Computed values

[DFT (r2SCAN)] beta-Li3PO4 in Pmn21, at 300 K: median free path (heat carriers) = 56 nm, median speed (heat carriers) = 4.0 km/s, median lifetime (heat carriers) = 13 ps
[DFT (r2SCAN)] La3AgGeS7 in P63: largest Pockels coefficient = 0.60 pm/V, largest n3r = 10.3 pm/V, largest n3r over the permittivity along the field = 0.67 pm/V
[hybrid DFT (HSE06)] Pb2VO2F5 in #2: electronic permittivity = 3.45, refractive index = 1.86, birefringence = 0.145, reflectance below the gap = 0.090, electronic polarisability = 15.5 Å³ per formula unit
[DFT (r2SCAN)] YMoN3 in #26, for T = 300 K: lattice thermal conductivity (a) = 8.0 W/(m K), lattice thermal conductivity (b) = 6.6 W/(m K), lattice thermal conductivity (c) = 5.1 W/(m K)
[HSE06 + SOC] cubic perovskite RbMgF3 in Pm-3m, holes: highest power factor over relaxation time (300 K) = 32 ×10¹⁰ W/(m K² s), highest power factor over relaxation time (600 K) = 51 ×10¹⁰ W/(m K² s), highest power factor over relaxation time (900 K) = 57 ×10¹⁰ W/(m K² s)
[DFT (r2SCAN)] La4RhIn12 in #229: plasma energy = 3.3 eV, root mean square Fermi speed = 0.58 ×10⁶ m/s, states of both spins at Fermi level = 0.33 per eV per atom, electron phonon coupling lambda = 0.29, transport electron phonon coupling = 0.29, phonon energy below which half of the transport coupling lies = 11 meV
[DFT (r2SCAN)] Ca3AlP3 in #62, for T = 600 K: median free path (heat carriers) = 7.3 nm, median speed (heat carriers) = 2.9 km/s, median lifetime (heat carriers) = 2.5 ps
[DFT (r2SCAN)] Sr2MnN3 in #2, for T = 300 K: frequency below which heat is carried (50%) = 58 cm-1, frequency below which heat is carried (90%) = 154 cm-1